DFT results

1. Al1 Fe2 Pt3 (space group Cmmm): hybrid DFT (HSE06) (remark: doubtful: it includes the strain energy of another functional's geometry) E_form -0.76 eV per atom
2. C1 S1 Sc1 Y1 (112̄0) (space group R3m), t_film = 7.1 Å: hybrid DFT (HSE06) theoretical Eg (direct) 1.568 eV
3. Fe2Al (space group I4/mmm), (100) surface, 5.7 Å film: r2SCAN+rVV10 D(E) averaged from about 0.2 eV below to about 0.2 eV above EF 0.455 states/eV per atom, spin polarisation of the electronic states near the Fermi level -19.81 %, largest on-site spin moment 2.951 μ_B
4. orthorhombic tungsten monophosphide (110), t_film = 4.2 Å: DFT (r2SCAN) work function Φ 4.70 eV
5. Au1 B1 S2 (space group P2₁): DFT (r2SCAN) volume 18.1 Å³/atom
6. Hf1 Mo1 O8 V2 (space group Cmm2): DFT (PBEsol) volume 10.7 Å³/atom
7. W2S3Te (space group Cm), sheet, 2 layers: HSE06+D3(BJ) (remark: doubtful) ionisation energy 6.16 eV
8. Mo4 Ta1 W3 (space group Pmmm), neutral vacant tantalum site (Va_Ta), 32-atom host supercell, chemical potentials taken from the elemental phases: r2SCAN+SOC defect formation energy 4.65 eV